formula; space group; theory; result
KVBrCl5; Imm2, #44; PET-MAD-S 1.6 (machine-learned potential); "Hill shear modulus 9.16 GPa; isotropic Young's modulus in the Voigt–Reuss–Hill (VRH) scheme 21.61 GPa; highest Γ-point phonon frequency of the simulation cell 349.8 cm⁻¹; Hill-averaged Poisson ratio 0.180; longitudinal wave speed c_L in a polycrystal 3.079 km/s; transverse wave speed c_T in a polycrystalline solid 1.923 km/s"
AlAsO4; F-43m, #216; DFT (PBEsol); "Hill shear modulus 30.05 GPa; isotropic Young's modulus in the Voigt–Reuss–Hill (VRH) scheme 82.47 GPa; elastic constant C11 128.5 GPa; elastic constant C12 97.38 GPa; elastic constant C44 46.63 GPa"
ordered La3As0.5P1.5; Cm, #8; MACE-MPA-0 (machine-learned potential); "Hill shear modulus 15.26 GPa; isotropic Young's modulus in the Voigt–Reuss–Hill (VRH) scheme 40.38 GPa; highest Γ-point phonon frequency of the simulation cell 252.9 cm⁻¹; E_mix (ref. La3P2 and La3As2, both P-3m1) 1.250 meV per atom; Hill-averaged Poisson ratio 0.324; longitudinal wave speed c_L in a polycrystal 3.383 km/s"
Cu2ZnSiS2Te2; Fmm2; DFT-LDA; "Hill shear modulus 31.31 GPa; isotropic Young's modulus in the Voigt–Reuss–Hill (VRH) scheme 82.52 GPa; Hill-averaged Poisson ratio 0.318; longitudinal wave speed c_L in a polycrystal 4.698 km/s; transverse wave speed c_T in a polycrystalline solid 2.429 km/s; Debye temperature (elastic) 292.9 K"
ordered Ba0.5Sr0.5Cu2O3; C2/m, #12; DFT (PBEsol); "Hill shear modulus 44.95 GPa; isotropic Young's modulus in the Voigt–Reuss–Hill (VRH) scheme 117.2 GPa; E_mix (ref. SrCu2O3 and BaCu2O3, both Cmmm) 9.299 meV per atom; Hill-averaged Poisson ratio 0.304; longitudinal wave speed c_L in a polycrystal 5.272 km/s; transverse wave speed c_T in a polycrystalline solid 2.797 km/s"
ordered Mg0.5Hg0.5S0.25Se0.75; P3m1, #156; PET-OMat-S+D3(BJ) (machine-learned potential); "Hill shear modulus 14.46 GPa; isotropic Young's modulus in the Voigt–Reuss–Hill (VRH) scheme 39.62 GPa; elastic constant C11 71.16 GPa; elastic constant C12 44.04 GPa; elastic constant C13 37.88 GPa; elastic constant C33 74.95 GPa"
KNaCdTe2; I-4m2, #119; PET-OMAD-S (machine-learned potential); "Hill shear modulus 4.63 GPa; isotropic Young's modulus in the Voigt–Reuss–Hill (VRH) scheme 12.78 GPa; elastic constant C11 37.25 GPa; elastic constant C12 9.33 GPa; elastic constant C13 8.75 GPa; elastic constant C33 33.42 GPa"
Mg4AuCu; I422, #97; PET-MAD-S 1.6 (machine-learned potential); "Hill shear modulus 21.87 GPa; isotropic Young's modulus in the Voigt–Reuss–Hill (VRH) scheme 58.38 GPa; elastic constant C11 73.66 GPa; elastic constant C12 60.52 GPa; elastic constant C13 38.02 GPa; elastic constant C33 109.9 GPa"
ordered GeS0.2Se0.8; C2/m, #12; DFT (PBEsol); "Hill shear modulus 48.66 GPa; isotropic Young's modulus in the Voigt–Reuss–Hill (VRH) scheme 117.5 GPa; Hill-averaged Poisson ratio 0.208; longitudinal wave speed c_L in a polycrystal 4.844 km/s; transverse wave speed c_T in a polycrystalline solid 2.941 km/s; Debye temperature (elastic) 350.7 K"
HgGa2Se2Te2; C2, #5; PET-OMat-S (machine-learned potential); "Hill shear modulus 16.86 GPa; isotropic Young's modulus in the Voigt–Reuss–Hill (VRH) scheme 42.10 GPa; Hill-averaged Poisson ratio 0.249; longitudinal wave speed c_L in a polycrystal 2.935 km/s; transverse wave speed c_T in a polycrystalline solid 1.697 km/s; Debye temperature (elastic) 179.5 K"
Cd3SeSTe; C2221; Stillinger-Weber (force field); "Hill shear modulus 27.77 GPa; isotropic Young's modulus in the Voigt–Reuss–Hill (VRH) scheme 70.37 GPa; highest Γ-point phonon frequency of the simulation cell 350.3 cm⁻¹; E_mix (ref. Cd3Se2Te and Cd3S2Te, both I-4m2) 1.054 meV per atom; Hill-averaged Poisson ratio 0.267; longitudinal wave speed c_L in a polycrystal 3.962 km/s"
half-Heusler TiIrSb; -; PET-OMAD-S (machine-learned potential); "Hill shear modulus 44.96 GPa; isotropic Young's modulus in the Voigt–Reuss–Hill (VRH) scheme 124.4 GPa; elastic constant C11 228.6 GPa; elastic constant C12 152.6 GPa; elastic constant C44 50.32 GPa; highest Γ-point phonon frequency of the simulation cell 273.4 cm⁻¹"
MgWO4; Cmcm, #63; PET-OMAD-S (machine-learned potential); "Hill shear modulus 39.81 GPa; isotropic Young's modulus in the Voigt–Reuss–Hill (VRH) scheme 97.00 GPa; Hill-averaged Poisson ratio 0.218; longitudinal wave speed c_L in a polycrystal 4.407 km/s; transverse wave speed c_T in a polycrystalline solid 2.646 km/s; Debye temperature (elastic) 368.3 K"
AuAl3P4; P3m1, #156; GFN1-xTB (tight binding); "Hill shear modulus 23.68 GPa; isotropic Young's modulus in the Voigt–Reuss–Hill (VRH) scheme 64.15 GPa; elastic constant C11 102.2 GPa; elastic constant C12 57.06 GPa; elastic constant C13 51.97 GPa; elastic constant C33 140.9 GPa"
ordered Mg0.5Zn0.5SnAs2; I-4, #82; PET-OMAD-S (machine-learned potential); "Hill shear modulus 24.05 GPa; isotropic Young's modulus in the Voigt–Reuss–Hill (VRH) scheme 62.69 GPa; highest Γ-point phonon frequency of the simulation cell 298.2 cm⁻¹; E_mix (ref. ZnSnAs2 and MgSnAs2, both I-42d) 7.556 meV per atom; Hill-averaged Poisson ratio 0.303; longitudinal wave speed c_L in a polycrystal 4.149 km/s"
ordered Cd0.2Hg0.8S; I-4, #82; Stillinger-Weber (force field); "Hill shear modulus 27.21 GPa; isotropic Young's modulus in the Voigt–Reuss–Hill (VRH) scheme 71.89 GPa; elastic constant C11 98.81 GPa; elastic constant C12 48.92 GPa; elastic constant C13 53.10 GPa; elastic constant C33 94.74 GPa"
MgYScNi2; I-4m2, #119; SevenNet-0 (machine-learned potential); "Hill shear modulus 15.89 GPa; isotropic Young's modulus in the Voigt–Reuss–Hill (VRH) scheme 44.80 GPa; elastic constant C11 88.83 GPa; elastic constant C12 76.96 GPa; elastic constant C13 71.49 GPa; elastic constant C33 136.2 GPa"
InGa3Al2P6; P3m1; GFN1-xTB (tight binding); "Hill shear modulus 34.72 GPa; isotropic Young's modulus in the Voigt–Reuss–Hill (VRH) scheme 89.52 GPa; elastic constant C11 118.8 GPa; elastic constant C12 51.03 GPa; elastic constant C13 37.19 GPa; elastic constant C33 148.6 GPa"
Sc2AgSi2; P4/mbm; PET-OMAD-S (machine-learned potential); "Hill shear modulus 69.58 GPa; isotropic Young's modulus in the Voigt–Reuss–Hill (VRH) scheme 168.3 GPa; elastic constant C11 167.8 GPa; elastic constant C12 39.12 GPa; elastic constant C13 71.16 GPa; elastic constant C33 176.5 GPa"
Ba2SrSi6; R-3, #148; PET-OMAD-S (machine-learned potential); "Hill shear modulus 32.51 GPa; isotropic Young's modulus in the Voigt–Reuss–Hill (VRH) scheme 80.78 GPa; highest Γ-point phonon frequency of the simulation cell 412.8 cm⁻¹; E_mix (ref. BaSi2 and SrSi2, both P-3m1) 3.734 meV per atom; Hill-averaged Poisson ratio 0.242; longitudinal wave speed c_L in a polycrystal 4.841 km/s"
Ca2Zn3SSe4; R3m, #160; SevenNet-0 (machine-learned potential); "Hill shear modulus 14.06 GPa; isotropic Young's modulus in the Voigt–Reuss–Hill (VRH) scheme 38.19 GPa; elastic constant C11 65.50 GPa; elastic constant C12 30.49 GPa; elastic constant C13 30.75 GPa; elastic constant C33 91.96 GPa"
GdSbO4; P2/c, #13; CHGNet 0.3.0 (machine-learned potential); "Hill shear modulus 46.92 GPa; isotropic Young's modulus in the Voigt–Reuss–Hill (VRH) scheme 125.3 GPa; Hill-averaged Poisson ratio 0.336; longitudinal wave speed c_L in a polycrystal 5.237 km/s; transverse wave speed c_T in a polycrystalline solid 2.606 km/s; Debye temperature (elastic) 363.5 K"
Li2SiTeO6; R3, #146; SevenNet-0 (machine-learned potential); "Hill shear modulus 28.92 GPa; isotropic Young's modulus in the Voigt–Reuss–Hill (VRH) scheme 77.32 GPa; elastic constant C11 243.4 GPa; elastic constant C12 95.41 GPa; elastic constant C13 13.66 GPa; elastic constant C33 93.25 GPa"
Ba3Mg3Sb2AsH3; R3, #146; PET-MAD-S 1.6 (machine-learned potential); "Hill shear modulus 23.71 GPa; isotropic Young's modulus in the Voigt–Reuss–Hill (VRH) scheme 57.88 GPa; highest Γ-point phonon frequency of the simulation cell 1091 cm⁻¹; E_mix (ref. BaMgAsH and BaMgSbH, both P3m1) 1.437 meV per atom; Hill-averaged Poisson ratio 0.221; longitudinal wave speed c_L in a polycrystal 3.837 km/s"
NaSnP; R3m, #160; MACE-MPA-0 (machine-learned potential); "Hill shear modulus 15.41 GPa; isotropic Young's modulus in the Voigt–Reuss–Hill (VRH) scheme 40.01 GPa; elastic constant C11 69.16 GPa; elastic constant C12 17.48 GPa; elastic constant C13 15.56 GPa; elastic constant C33 61.99 GPa"
MgBe2As2; P-3m1; PET-OMAD-S (machine-learned potential); "Hill shear modulus 40.03 GPa; isotropic Young's modulus in the Voigt–Reuss–Hill (VRH) scheme 102.5 GPa; elastic constant C11 155.8 GPa; elastic constant C12 43.78 GPa; elastic constant C13 45.65 GPa; elastic constant C33 123.0 GPa"
Mg3CuGa2Al3; P-62m; SevenNet-0 (machine-learned potential); "Hill shear modulus 13.67 GPa; isotropic Young's modulus in the Voigt–Reuss–Hill (VRH) scheme 38.23 GPa; elastic constant C11 85.06 GPa; elastic constant C12 54.06 GPa; elastic constant C13 53.36 GPa; elastic constant C33 75.14 GPa"
ordered Ba0.5Sr0.25Ca0.25CO3; Pm, #6; DFT (PBEsol); "Hill shear modulus 25.52 GPa; isotropic Young's modulus in the Voigt–Reuss–Hill (VRH) scheme 67.02 GPa; highest Γ-point phonon frequency of the simulation cell 1514 cm⁻¹; E_mix (ref. BaCaC2O6 and BaSrC2O6, both P21/m) 3.184 meV per atom; Hill-averaged Poisson ratio 0.313; longitudinal wave speed c_L in a polycrystal 4.915 km/s"
ordered Sn0.5Ge0.5Te2; P-42c, #112; PET-MAD-S 1.6 (machine-learned potential); "Hill shear modulus 9.29 GPa; isotropic Young's modulus in the Voigt–Reuss–Hill (VRH) scheme 24.03 GPa; elastic constant C11 29.23 GPa; elastic constant C12 7.52 GPa; elastic constant C13 20.42 GPa; elastic constant C33 32.02 GPa"
Cu2CdSnS2Te2; Fmm2, #42; PET-OMat-S (machine-learned potential); "Hill shear modulus 19.64 GPa; isotropic Young's modulus in the Voigt–Reuss–Hill (VRH) scheme 52.26 GPa; Hill-averaged Poisson ratio 0.330; longitudinal wave speed c_L in a polycrystal 3.794 km/s; transverse wave speed c_T in a polycrystalline solid 1.910 km/s; Debye temperature (elastic) 214.9 K"
InAlO3; R3m, #160; DFT (PBEsol); "Hill shear modulus 88.55 GPa; isotropic Young's modulus in the Voigt–Reuss–Hill (VRH) scheme 231.1 GPa; elastic constant C11 304.8 GPa; elastic constant C12 158.6 GPa; elastic constant C13 131.7 GPa"
VFe2Ni9; Immm, #71; MACE-MPA-0 (machine-learned potential); "Hill shear modulus 96.40 GPa; isotropic Young's modulus in the Voigt–Reuss–Hill (VRH) scheme 250.7 GPa; highest Γ-point phonon frequency of the simulation cell 249.6 cm⁻¹; E_mix (ref. VNi3 and FeNi3, both I4/mmm) 11.14 meV per atom; Hill-averaged Poisson ratio 0.300; longitudinal wave speed c_L in a polycrystal 6.306 km/s"